HSE06+D3(BJ) gives a free-standing 2D crystal of monoclinic RhNbSe$_{2}$Te$_{2}$ (Pm, #6) (2-layer stack) a computed band gap of 0.0 eV. GGA-PBEsol gives hexagonal LiBa$_{2}$AgP$_{2}$ (P-6m2, #187) (remark: without LO-TO splitting) a highest zone-center phonon of 365 cm-1. PBEsol+D3(BJ) predicts that a Se atom occupying a Si lattice site in beta-magnesium silicide (substitution level 1/16) (remark: doubtful) has a net spin moment of the cell of 0.001 μB. EAM (force field) gives Au5Ag6Cu (Immm) a lowest optical phonon at the zone centre (negative if imaginary) of 49.28 cm⁻¹. vdW-DF-C09 predicts that the (110) surface of Rh5Cu (C2/m) (10.2 Å film) has a density of states within about 0.2 eV of the Fermi level of 1.734 states/eV per atom. r²SCAN gives monoclinic Li$_{4}$Zn$_{2}$SiGeS$_{8}$ (C2, #5) a reflectance at 589 nm of 15.81 %, a refractive index at 589 nm of 2.320, an extinction coefficient at 589 nm of 0.000, a refractive index at 193 nm of 2.412 and an extinction coefficient at 193 nm of 1.655. optB88-vdW predicts that trigonal CsMnInCl$_{6}$(11-20) surface (P312, #149) (13.1 Å thick film) has a largest spin moment on one atom of 4.612 μB. HSE gives hexagonal Zr$_{3}$PdAu$_{2}$Zn$_{3}$ (P-62m, #189) a density of states within about 0.2 eV of the Fermi level of 0.423 states/eV per atom. r²SCAN predicts that a Ta atom occupying a Ti lattice site (next to 6 Al and 8 Ti) in rhombohedral Ti$_{3}$Al$_{2}$ (R-3m, #166) (substitution level 1/21) has a density of states within about 0.4 eV of the Fermi level of 0.635 states/eV per atom, a spin polarisation near the Fermi level of -10.48 %, a net spin moment of the cell of 9.814 μB and a largest spin moment on one atom of 0.818 μB. optB88-vdW predicts that Tl substituting for In in PdZnIn4 (P4/mmm) (1 in 16) has a density of states within about 0.4 eV of the Fermi level of 0.346 states/eV per atom. LDA predicts that orthorhombic MgGaAlO$_{4}$ (Imma, #74) has a volume of 10 Å³/atom. HSE predicts that a neutral Ta monovacancy (site 1 of 3) in monoclinic Ta$_{3}$MoAs$_{3}$P (Cm, #8) (24-atom supercell, elemental reference states) (remark: doubtful: it includes the strain energy of another functional's geometry) has a formation energy of 2.7 eV. r²SCAN predicts that monoclinic PdNiSi$_{2}$ (P2$_{1}$/m, #11) has a volume of 13 Å³/atom. MACE-MPA-0 (machine-learned potential) gives a Ta atom occupying a Ga lattice site in NaCl-type gallium(III) nitride (substitution level 1/27) a substitution energy of -1.3 eV. OFR2 predicts that tetragonal Mg$_{2}$HfIn (P4/mmm, #123) has a density of states within about 0.4 eV of the Fermi level of 0.443 states/eV per atom. AM05 gives Ge substituting for As (4-fold site) in Mg4PbP2As2 (P4/mmm) (1 in 8) (remark: doubtful: it includes the strain energy of another functional's geometry) a substitution energy of 0.1 eV. HISS predicts that L10 AuCu (P4/mmm) has a density of states within about 0.4 eV of the Fermi level of 0.220 states/eV per atom. r²SCAN predicts that tetragonal HfAgGe$_{2}$ (P4/nmm, #129) has a volume of 18 Å³/atom. GGA-PBEsol predicts that a Cu atom occupying a Ni lattice site in cubic MgCeNi$_{4}$ (F-43m, #216) (substitution level 1/32) has a substitution energy of 0.4 eV. TASK gives a Bi atom occupying a S lattice site (site 2 of 3) in orthorhombic Cd$_{3}$HgS$_{3}$Te (Pmm2, #25) (substitution level 1/12) a computed gap between filled and empty levels of 0.000 eV. r²SCAN predicts that triclinic ZnHg$_{2}$Se$_{2}$Te (P1, #1) has a mean distance from Zn to its 4 nearest neighbours of 2.531 Å. HSE predicts that a neutral Te antisite on the P site in triclinic La$_{6}$GeP$_{2}$Te$_{3}$ (P-1, #2) (simulation box of 36 atoms) (remark: doubtful: the average over energy may be far from the value at the Fermi level itself, and can even change the other way) has a density of states within about 0.4 eV of the Fermi level of 0.322 states/eV per atom. HSE gives CaCu8As4 (I4/m) a density of states within about 0.4 eV of the Fermi level of 0.226 states/eV per atom. TASK gives monoclinic Mg$_{2}$Pd$_{5}$Au$_{5}$ (C2/m, #12) a density of states within about 0.4 eV of the Fermi level of 0.316 states/eV per atom. GGA-PBEsol gives CuP4 (P21/c) a volume of 16 Å³/atom. GGA-PBEsol gives MgB (R-3m) a density of states within about 0.2 eV of the Fermi level of 0.233 states/eV per atom and a mean Fermi velocity of 7.038 10⁵ m/s. r²SCAN predicts that a Te atom occupying a P lattice site in monoclinic W$_{3}$P (C2, #5) (substitution level 1/8) has a lattice constant a of 10.92 Å, a lattice constant b of 9.973 Å, a lattice constant c of 4.872 Å, a mean distance from the doped site to its 8 nearest neighbours of 2.648 Å and a change in volume per atom of 2.537 %. r²SCAN predicts that a Ge atom occupying a Ni lattice site (site 2 of 3) in monoclinic Mn$_{2}$Fe$_{4}$Co$_{3}$Ni$_{3}$ (Pm, #6) (substitution level 1/12) has a density of states within about 0.4 eV of the Fermi level of 0.810 states/eV per atom, a spin polarisation near the Fermi level of -48.17 %, a net spin moment of the cell of 95.41 μB and a largest spin moment on one atom of 3.318 μB. r²SCAN+D4 predicts that MgIn2P2 (P63/mmc) has a computed band gap of 0.0 eV. HSE12 gives tetragonal Ni$_{6}$SbTe$_{2}$(100) surface (I4mm, #107) (7.5 Å thick film) a work function of 4.7 eV. HSE predicts that As substituting for O (site 4 of 4) in La3InO6 (Cmc21) (1 in 24) has a substitution energy of 5.6 eV. PET-OMat-S (machine-learned potential) predicts that Mn substituting for Mg in Ca3Mg2Ag (P4/mmm) (1 in 8) has a substitution energy of 1.2 eV.